First-principles data

pristine cobalt (0001) substrate, surface Co atom (bonded to 9 Co, and to O of the adsorbate; 0.2 Å above the adsorbate-free surface's top heavy atom) beside intact adsorbed iPrOH, coverage 1.19 × 10¹⁴ cm⁻² by r²SCAN on r²SCAN+rVV10 geometries => Bader atomic charge q(Co) in the electronic ground state 0.17 e, Co Bader charge (core-hole state, incl. hole charge) 0.05 e, m_spin at the Co site (ground state) 1.88 μB, site-resolved Co spin moment after core-hole creation 0.58 μB
elementary step SiH2N(CH3)2* → N(CH3)2* + SiH2* on NiSi(111) with mixed Ni/Si termination by RPBE//rev-vdW-DF2 (remark: not checked against measurements) => reaction energy relative to isolated adsorbed species, without coadsorbate interactions -0.18 eV
Cu (Fm-3m), exchange of a solute In atom with a neighboring Cu vacancy, 2.53 Å hop along (0, 0.5, 0.5) in fractional coordinates by RPBE + a wind-force scattering model (remark: the same calculation in r2SCAN missed its lab check) => K (= Z*w·ρ, j ∥ jump direction, negative along the electron flow) -113 micro-ohm cm
gaseous Ga(hfac)⁺, doublet, cation of: (hexafluoroacetylacetonato)gallium by ωB97X-D3(BJ) => zero point energy (ZPE) 1.859 eV
In(acac)3 adsorbed on hydroxylated wurtzite ZnO(0001), with 5.6 bridging OH per nm², adsorbed as the whole molecule, 0.69 per square nanometre by ωB97M-V//r²SCAN+rVV10 (remark: not checked against measurements; partly dissociated, with a bond stretched by over 18%; the slab has an unscreened polarization field; a bond of the surface opens) => adsorption energy E_ads (negative = exothermic) -2.24 eV
isolated slab with 8 metal-atom layers built from bulk ferroelectric Pca21 ZrO2 in the (101) orientation, biaxially strained by +3%, bare surfaces, polar axis [001] by r²SCAN+rVV10 (remark: not checked against measurements; it may have no barrier to the lower form; only metastable) => layer-averaged bond length for cation layer 1 (layer 1 at the positive polar face) 2.050 Å, layer-averaged bond length for cation layer 2 (layer 1 at the positive polar face) 2.140 Å, layer-averaged bond length for cation layer 3 (layer 1 at the positive polar face) 2.141 Å, layer-averaged bond length for cation layer 4 (layer 1 at the positive polar face) 2.130 Å, layer-averaged bond length for cation layer 5 (layer 1 at the positive polar face) 2.163 Å, layer-averaged bond length for cation layer 6 (layer 1 at the positive polar face) 2.161 Å
amorphous SiO2 with 4.1 F per nm², reaction RuO4 → RuO4* (with its Ru=O added across a bond of the surface's Si, which opens), 1.45 nm² cell, gas at 10 Pa by transition-state theory on r²SCAN+rVV10 (remark: this method missed its lab check on sticking probabilities; a higher saddle may lie on the way; an unconfirmed saddle; one patch of a glass that a learned potential made; the product is barely a minimum; the slab has a lower form; with estimated vibrations) => log kb (base 10, backward reaction, s⁻¹) at 250 °C 12.6
In2O3 (Ia-3) with F on 2.08% of the O sites (9.5×10²⁰ cm⁻³), periodic array of neutral dopants, at the undoped r2SCAN lattice, no spin-orbit coupling by HSE06 on r²SCAN geometries (remark: this method missed its lab check) => calculated ΔEg on doping (host-like band edges) -0.136 eV